DFT results

CO2 adsorbed on hydroxylated m-ZrO2(-111), 4.5 bridging OH nm⁻², coverage 0.75 per nm², intact
functional: r2SCAN+rVV10
remark: a bond of the surface opens
closest bonding distance of adsorbate C to surface Zr: 2.66 Å
closest bonding distance of adsorbate O to surface Zr: 2.28 Å
closest bonding distance of adsorbate C to surface O: 1.36 Å
largest-magnitude change in C-O bond length on adsorption (signed): 0.111 Å

MeCp adsorbed on Si-terminated ZrSi2(021) (axes c < a < b)
functional: rev-vdW-DF2
shortest interfacial C–Zr bond, adsorbate C to surface Zr: 2.80 Å
shortest interfacial C–Si bond, adsorbate C to surface Si: 1.98 Å
largest C-C bond length inside the adsorbate: 1.49 Å